DFT results

According to r²SCAN, magnesium substituting for aluminum (Mg_Al) in AlN (q = -1) has a distance between Mg and its 3 nearest N neighbours of 2.02 Å, a longitudinal force constant Φ_L(Mg–N) for the 3 N atoms nearest to Mg of 6.7 eV/Å², a d(Mg–N) for the 4th nearest N atom of 2.05 Å and a Mg–N stretching force constant for the 4th nearest N atom of 5.5 eV/Å².
At the rev-vdW-DF2//r2SCAN+rVV10 level, the reaction Y(CH3)2* + F* → Y vacancy + YF(CH3)2(g) at a top Y atom (originally bonded to 3 O and 3 F) on fluorinated (111)-oriented slab of bixbyite Y2O3 with 3.1 × 10¹⁴ fluorine atoms per cm² (A = 1.94 nm² per surface cell) (remark: not checked against measurements; a state may be metastable) shows an energy change on desorption of the etch product of 7.26 eV.
At the r2SCAN+rVV10//rev-vdW-DF2 level, the step in which adsorbed CH3C(O)CHC(CH2)O and adsorbed O react to give adsorbed CH2C(O)CHC(CH2)O and adsorbed OH on Mo(111) (remark: the same calculation in rev-vdW-DF2 missed its lab check) shows an activation energy relative to the separately adsorbed reactants of 0.70 eV.
According to a collision-limit estimate on ωB97M-V//PBE0-D3(BJ), the gas-phase reaction Ti(iBu)(NMe2)3 → Ti(NMe2)3 + iBu (remark: not checked against measurements) has a log10(k∞,max/s⁻¹) at 200 °C of -7.4, a log10(k∞,max/s⁻¹) at 300 °C of -2.5 and a log10(k∞,max/s⁻¹) at 400 °C of 0.9.
At the r2SCAN ΔSCF on HSE06+D3(BJ) geometries level, an O atom (bonded to 1 H at 0.96 Å and 2 Al at 1.82 to 1.88 Å; 0.5 Å from the defect's centre; 1.9 Å into the amorphous Al2O3 from the interface) at an O dangling bond (backed by two Al) with added H (charge 0; 1.7 Å into the amorphous Al2O3 from the interface) in a stack of a-Al2O3 on monolayer MoS2 (remark: atoms' shifts narrowly missed their lab check; one small model of the interface; includes a wider rearrangement of the stack) shows a core-level shift (CLS) of O 1s from its mean binding energy inside the pristine (defect-free) amorphous Al2O3 of 1.70 eV.
According to HSE, oxygen substituting for nitrogen (O_N) in zinc-blende BN (remark: a lower state may be missing; the host's gap may be too narrow; this method missed its lab check) has a (1+/1−) charge transition level above the VBM of 5.39 eV and a (1+/1−) charge transition level below the CBM of 0.40 eV.
At the r²SCAN level, the IDB* configuration of the (10-10) inversion domain boundary in hexagonal CdS [P6_3mc, no. 186] (remark: not checked against measurements) shows a fault energy per unit area of 104 mJ/m².
According to HSE06 on r2SCAN geometries, a Ga atom (bonded to 4 O at 1.82 to 1.96 Å) in amorphous In-Ga-Zn-O (In:Ga:Zn = 2:2:1) (melt-quench model no. 5, without defects) (remark: such values missed their lab check; a learned potential made the glass) has a gallium-71 quadrupolar coupling C_Q of 15.6 MHz.
According to r2SCAN with HSE06 band edges, magnesium substituting for tungsten (Mg_W) in monoclinic WO3 [P2_1/c, no. 14] (best-case growth conditions for incorporation, μ_Mg = -5.58 eV and μ_W = -5.96 eV with the elemental standard states as zero) (remark: not checked against measurements) has a formation energy in the +2 charge state with the Fermi level at the valence band maximum of 3.98 eV, a formation energy in the +1 charge state with the Fermi level at the valence band maximum of 4.20 eV, a formation energy in the 0 charge state with the Fermi level at the valence band maximum of 5.65 eV, a formation energy in the -1 charge state with the Fermi level at the valence band maximum of 6.94 eV, a formation energy in the -3 charge state with the Fermi level at the valence band maximum of 10.51 eV and a formation energy in the -4 charge state with the Fermi level at the valence band maximum of 11.97 eV.
According to r²SCAN, F on O's site next to a vacancy of Zr in HfZrO4 [Pc] (polar orthorhombic phase, Hf and Zr in alternate (001) planes, charge -1, on the O site with 2 Hf at 2.04 to 2.13 Å and 1 Zr at 2.17 Å) has an average partial charge from Bader analysis of 2 oxygen atoms 3.7 Å away from the defect center of -1.32 e, a Bader charge of one Zr atom 3.8 Å from the defect center of 2.67 e, a Bader charge of one Zr atom 4.2 Å from the defect center of 2.67 e and a Bader charge of one O atom 4.3 Å from the defect center of -1.34 e.
According to RPBE//rev-vdW-DF2, the reaction Ru(EtCp)(dmpd)* → Ru(CH3C(CH2)CHC(CH2)CH2)(EtCp)* + H* on Ru(10-15) (dmpd: 2,4-dimethylpentadienyl) (remark: the barrier may be far too high, as the path may not begin at the reactant's lowest pose) has an E_a from the adsorbed reactant of 1.17 eV and a transition-state energy relative to the gas-phase reactant of -0.37 eV.
According to r2SCAN+rVV10, the reaction O-H* + O-Sn(NMe2)3* → (O)2Sn(NMe2)2* + HNMe2 (later ligand exchange; following O-H* + Sn(NMe2)4 → O-Sn(NMe2)3* + HNMe2; the grafted Sn is bonded to one O and one OH of the surface) on hydroxylated β-Ga2O3(010) with 5.8 terminal and 5.8 bridging OH/nm² (lateral cell area of 1.37 nm²) has a zero-point correction to the activation barrier, from the start of the path of -0.09 eV.
According to detailed balance with unit sticking on r2SCAN+rVV10//rev-vdW-DF2, NiI2 on Si-terminated NiSi2(111) (remark: the same calculation in rev-vdW-DF2 missed its lab check on binding energies) has a log10 of the rate constant for desorption in s⁻¹ at 200 °C of -17.1, a log10 of the rate constant for desorption in s⁻¹ at 300 °C of -11.2 and a log10 of the rate constant for desorption in s⁻¹ at 400 °C of -7.0.
According to rev-vdW-DF2, a substitutional Br atom in the top layer of Ta(110) (Br shifts off the site during geometry optimization) (remark: this method missed its lab check on pure metals) has a Br_Ta defect formation energy with chemical potentials fixed by gas-phase HBr minus ½ H2 for Br and the elemental solid for Ta of -1.45 eV and a seg. energy (ref. like site at depth 4.6 Å, negative favors this site) of -3.57 eV.
According to GGA-PBEsol, the band of the antisymmetric deformation of CH3 bonded to Si (6 modes per cell) at the reacting site after the step O-H* + SiMe3Cl → O-SiMe3* + HCl on hydroxyl-terminated monoclinic HfO2(-111) with 2.3 terminal and 2.3 bridged OH per nm² (A_cell = 1.3 nm²) (remark: such values missed their lab check in r2SCAN+rVV10; the product may have lower forms) has a harmonic vibrational frequency (intensity-weighted average) of 1392 1/cm.
According to r2SCAN+rVV10, NaCl-type GaN with 16.7% Zn and 16.7% Zr substitution on the cation sublattice (stress-free, Ga32Zn8Zr8N48 SQS supercell, one configuration) has an average effective coordination number of N of 5.8 and a mean bond length at N sites of 2.145 Å.
At the LC-ωPBE-D3(BJ)/SMD//B3LYP-D4 level, the aqueous cleavage of the Si-O bond of Si(OSi(OH)3)2F-OSi(OH)3 (a cluster model of SiO2) by F⁻ (3 additional explicit H₂O, etchant at 1 mol L⁻¹, associative reaction path) (remark: this method missed its lab check) shows a ΔG‡(25 °C, largest rise from reactants or any earlier minimum) of 74.8 kJ mol⁻¹ and a decadic logarithm of the Eyring–Polanyi rate per bond in s⁻¹ at 25 °C with etchant at 1 mol dm⁻³ of -0.3.
According to HSE06-D3(BJ)//r2SCAN+rVV10, the etch step (*Si)(*SiH)2Si(OH) + H2O(g) + H2O(g) → (*SiH)2Si(OH)2 + *SiH + H2O(g) (H2O breaking the Si-Si back bond, with a second H2O as the proton's relay) on H-terminated Si(110) (one H per surface Si atom) (1.25 nm² slab model) (remark: not checked against measurements) has an E(slab with both reactants co-adsorbed) − E(slab) − ΣE(isolated molecules) of -0.77 eV, a reaction energy ΔE_r (free reactants → free products) of -0.33 eV, a reaction energy from separated reactants to adsorbed products of -0.76 eV and a desorption energy E_des of the volatile product of 0.43 eV.
According to r²SCAN, HfO2:Ge (18.8 cat%) in the monoclinic P21/c phase (stress-free, Hf26Ge6O64 SQS supercell, one configuration) (remark: not checked against measurements; the monoclinic phase is strongly distorted) has a pseudocubic short-axis length of 5.053 Å, an intermediate pseudocubic lattice parameter of 5.063 Å and a pseudocubic long-axis length of 5.357 Å.
At the scalar-relativistic LDA level, an isolated system of one neutral scandium atom and one neutral tellurium atom (energies in the center-of-mass system, collision at zero impact parameter, lowest state found) (remark: not checked against measurements) shows a closest-approach distance at 1000 eV of 0.607 Å and a closest-approach distance at 3000 eV of 0.4192 Å.
According to r2SCAN ΔSCF, a Zn atom (neighbours O at 1.91, 1.94 and 1.95 Å; nearest metal Ga at 3.02 Å; 3.47 Å from the defect) at interstitial H (charge +1; as a hydroxyl; nearest metals Zn at 2.6 Å, Zn at 2.6 Å, In at 2.8 Å, In at 2.9 Å and Ga at 3.2 Å) in amorphous InGaZnO4 of low density (5.24 g/cm³) (remark: not checked against measurements; a learned potential made the glass; without the cell's charged background, about 0.2 eV higher per unit of positive charge) has a Zn 2p chemical shift in binding energy, referenced to the average of all Zn sites in the defect-free film of 0.66 eV.
At the r²SCAN level, Ru at the coincidence interface of Cu(111) with N-terminated TiN(111) (most stable site, one solute atom per 0.66 nm², matched at 4:3 surface cells, rotated by 30°, TiN strained by -2.4% and -2.4%) (remark: an idealized interface, with no sites tried inside the TiN; the two sides sheared, so it depends on the coverage) shows a distance from the Ru solute to the nearest N atom of 2.05 Å, a distance from the Ru solute to the nearest Cu atom of 2.54 Å, a distance from the Ru solute to the nearest Ti atom of 2.73 Å, a Bader charge of the ruthenium solute of 0.39 e, a Hirshfeld magnetic moment of the Ru solute of 0.00 μ_B and an atomic volume of the Ru solute (Voronoi) of 11.1 Å³.
At the transition-state theory on ωB97M-V//r2SCAN+rVV10 level, methylsilane adsorbed on amorphous Si2N2O surface terminated with 1.7 NH2, 3.4 OH and 3.4 NH groups per nm² (slab cell with a surface area of 1.18 nm²) (remark: not checked against measurements; one patch of a glass that a learned potential made; the slab has a lower form) shows an Arrhenius activation energy E_a,des for desorption of the intact molecule, T = 250 °C of 0.33 eV, a log10 of the molecular desorption rate constant in s⁻¹ at 150 °C of 11.1, a log10 of the molecular desorption rate constant in s⁻¹ at 250 °C of 11.9, a log10 of the molecular desorption rate constant in s⁻¹ at 350 °C of 12.4 and a log10 of the molecular desorption rate constant in s⁻¹ at 450 °C of 12.7.
According to r2SCAN+rVV10, the AbA CaC AbA CaC AbA stacking polytype of 5-layer WSe2 (sites labeled bottom to top, uppercase for anions and lowercase for cations) (remark: not checked against measurements) has an E_CBM(0.56 Γ→K) − E_vac (top side) of -3.836 eV, a contribution of layer 1 from the bottom to the conduction band minimum of 8 %, a contribution of layer 2 from the bottom to the conduction band minimum of 27 %, a contribution of layer 3 from the bottom to the conduction band minimum of 29 %, a contribution of layer 4 from the bottom to the conduction band minimum of 27 % and a contribution of layer 5 from the bottom to the conduction band minimum of 8 %.